Computed values

At the transition-state theory on HSE06-D3(BJ)//r²SCAN+rVV10 level, the reaction N-H* + Mo(MeCp)(CO)2(NO) → N-Mo(CO)2(NO)* + MeCpH (Mo(MeCp)(CO)2(NO) = dicarbonyl(methylcyclopentadienyl)(nitrosyl)molybdenum) on a-Si3N4 with 4.3 NH2/nm² and 4.3 NH/nm² (cell footprint 1.16 nm², gas pressure set to 10 Pa) (remark: r2SCAN+rVV10 missed its lab check on sticking probabilities; its edge-sharing tetrahedra may be unusually reactive; one patch of a glass that a learned potential made; the slab has a lower form; with estimated vibrations) shows a log10 of the site-normalised net rate (s⁻¹) at 150 °C, parallel reactions not considered of -7.4, a log10 of the site-normalised net rate (s⁻¹) at 250 °C, parallel reactions not considered of -6.4, a log10 of the site-normalised net rate (s⁻¹) at 350 °C, parallel reactions not considered of -5.7 and a log10 of the site-normalised net rate (s⁻¹) at 450 °C, parallel reactions not considered of -5.2. According to transition-state theory on r²SCAN+rVV10, the reaction O-[C4H12NSi]* + HfI4 → O-HfI3* + [C4H12NSi]I at a full inhibitor layer of bis(dimethylamino)dimethylsilane (bound by SiMe2(NMe2)2 + H* → SiC4H12N* + C2H7N; 2.1 per nm²), less one molecule per cell, on a-SiO2 slab with 4.1 surface OH per nm² (cell footprint 1.45 nm², gas pressure set to 10 Pa) (remark: not checked against measurements; one patch of a glass that a learned potential made; the reference layer relaxed to a lower form; the slab has a lower form; with estimated vibrations) has a log10 of the site-normalised net rate (s⁻¹) at 150 °C, parallel reactions not considered of -12.2, a log10 of the site-normalised net rate (s⁻¹) at 250 °C, parallel reactions not considered of -10.2 and a log10 of the site-normalised net rate (s⁻¹) at 350 °C, parallel reactions not considered of -8.8. According to transition-state theory on optB88-vdW//r²SCAN+rVV10, the reaction [C5H7O2]* + HfCp2Cl2 → Cl* + [C5H7O2]Hf(C5H5)2Cl* (HfCp2Cl2 = dichlorobis(cyclopentadienyl)hafnium) at a full inhibitor layer of acetylacetone (enol) (bound by Hacac + OH* → C5H7O2* + H2O; 3.3 per nm²) on a-HfO2 slab with 6.7 surface OH per nm² (cell footprint 1.19 nm², gas pressure set to 10 Pa) (remark: not checked against measurements; from a constrained structure, not a true saddle; one patch of a glass that a learned potential made; the product can fall back, so it assumes a further step that takes 1 s; with estimated vibrations) has a log10 of the site-normalised net rate (s⁻¹) at 150 °C, parallel reactions not considered of -15.9, a log10 of the site-normalised net rate (s⁻¹) at 250 °C, parallel reactions not considered of -13.0 and a log10 of the site-normalised net rate (s⁻¹) at 350 °C, parallel reactions not considered of -12.3. At the transition-state theory on optB88-vdW//r²SCAN+rVV10 level, the reaction HfCp(NMe2)3 → Hf(NMe2)3* + C5H5* (HfCp(NMe2)3 = (cyclopentadienyl)tris(dimethylamido)hafnium) on bare Mo(110) slab (cell footprint 1.12 nm², gas pressure set to 10 Pa) (remark: r2SCAN+rVV10 missed its lab check on sticking probabilities; a higher saddle may lie on the way; crowded by its periodic images; the saddle covers only part of the step; with estimated vibrations) shows a log10 of the site-normalised net rate (s⁻¹) at 150 °C, parallel reactions not considered of 3.0, a log10 of the site-normalised net rate (s⁻¹) at 250 °C, parallel reactions not considered of 4.0, a log10 of the site-normalised net rate (s⁻¹) at 350 °C, parallel reactions not considered of 3.9 and a log10 of the site-normalised net rate (s⁻¹) at 450 °C, parallel reactions not considered of 3.5. At the transition-state theory on r²SCAN+rVV10 level, the reaction thiophene → C4H4S* (with its ring open) on bare Ru(0001) slab (cell footprint 1.01 nm², gas pressure set to 10 Pa) (remark: this method missed its lab check on sticking probabilities) shows a log10 of the site-normalised net rate (s⁻¹) at 150 °C, parallel reactions not considered of 4.4, a log10 of the site-normalised net rate (s⁻¹) at 250 °C, parallel reactions not considered of 4.4, a log10 of the site-normalised net rate (s⁻¹) at 350 °C, parallel reactions not considered of 4.4 and a log10 of the site-normalised net rate (s⁻¹) at 450 °C, parallel reactions not considered of 4.3. According to transition-state theory on HSE06-D3(BJ)//r²SCAN+rVV10, the reaction TiCl4 → TiCl3* + Cl* on a-Al2O3 slab with 7.2 surface OH per nm² (cell footprint 1.11 nm², gas pressure set to 10 Pa) (remark: r2SCAN+rVV10 missed its lab check on sticking probabilities; an unconfirmed saddle; one patch of a glass that a learned potential made; other bonds change too; the product can fall back, so it assumes a further step that takes 1 s; the saddle may be that of another motion; the slab has a lower form; with estimated vibrations) has a log10 of the site-normalised net rate (s⁻¹) at 150 °C, parallel reactions not considered of -3.7, a log10 of the site-normalised net rate (s⁻¹) at 250 °C, parallel reactions not considered of -3.0, a log10 of the site-normalised net rate (s⁻¹) at 350 °C, parallel reactions not considered of -3.1 and a log10 of the site-normalised net rate (s⁻¹) at 450 °C, parallel reactions not considered of -4.5. At the transition-state theory on optB88-vdW//r²SCAN+rVV10 level, the reaction TaCl5 → TaCl4* + Cl* at a full inhibitor layer of butanethiol (bound by BuSH → C4H9S* + ½ H2; 6.1 per nm²), less one molecule per cell, on bare Cu(111) slab (cell footprint 1.48 nm², gas pressure set to 10 Pa) (remark: not checked against measurements; the product can fall back, so it assumes a further step that takes 1 s; with estimated vibrations) shows a log10 of the site-normalised net rate (s⁻¹) at 250 °C, parallel reactions not considered of -15.6, a log10 of the site-normalised net rate (s⁻¹) at 400 °C, parallel reactions not considered of -15.0 and a log10 of the site-normalised net rate (s⁻¹) at 550 °C, parallel reactions not considered of -14.5. According to transition-state theory on r²SCAN+rVV10, the reaction C4H10N* → C4H9N + H* at a full inhibitor layer of butylamine (bound by BuNH2 → C4H10N* + ½ H2; 6.1 per nm²) on bare W(110) (1.48 nm² cell) (remark: this method missed its lab check on layers' densities and losses; the loss may only thin the layer) has a log10 of the site-normalised net rate (s⁻¹) at 150 °C, parallel reactions not considered of 1.1, a log10 of the site-normalised net rate (s⁻¹) at 250 °C, parallel reactions not considered of 4.5, a log10 of the site-normalised net rate (s⁻¹) at 350 °C, parallel reactions not considered of 6.3 and a log10 of the site-normalised net rate (s⁻¹) at 450 °C, parallel reactions not considered of 7.4.